MnSnF6 (10-14) (R-3), F-terminated, with F beneath
functional: r²SCAN+U
calculated surface bandgap E_g: 3.01 eV

Ag2NiCr3Se8 (01-12) (R-3m), terminated by 2 Se, with 2 Cr beneath
functional: DFT (r2SCAN)
work function φ: 5.60 eV

Rh2O3(III)-type In2O3 (001), O-terminated, with In and O beneath
functional: DFT (r2SCAN)
height of occupied surface states above the valence-band maximum (VBM): 0.38 eV
directionally averaged tensile surface stress: 0.5 N/m

antipolar orthorhombic HfO2, Hf self-interstitial
functional: r²SCAN with HSE06 band edges
remark: further charges may be stable
E(5+/4+) - E_VBM: 0.39 eV
E_CBM - E(5+/4+): 5.58 eV
E(4+/3+) - E_VBM: 3.63 eV
E_CBM - E(4+/3+): 2.33 eV
E(3+/+) - E_VBM: 4.04 eV
E_CBM - E(3+/+): 1.93 eV

Cs2LiVO4 (041) (Cmc21), Cs-terminated, with CsO, O and V beneath, from the bulk band edges
functional: DFT (r2SCAN)
ionization energy: 4.24 eV

Ba4In2Te2Se5 (P4/mbm), N on Te's site
functional: hybrid DFT (HSE06)
E(+/0) - E_VBM: 0.35 eV
E_CBM - E(+/0): 2.32 eV
E(0/−) - E_VBM: 1.30 eV
E_CBM - E(0/−): 1.36 eV

sodalite-type Ca4Al6O13, substitutional Cl on the O site, site 2a at 0 0 0
functional: r²SCAN with HSE06 band edges
E(+/0) - E_VBM: 5.22 eV
E_CBM - E(+/0): 0.34 eV
E(0/−) - E_VBM: 5.30 eV
E_CBM - E(0/−): 0.26 eV

LaTi2Al20 (Fd-3m), (100) surface, ending in 2 Al over 4 Al (out of LaAl4) and 2 Al
functional: DFT (r2SCAN)
work function φ: 4.39 eV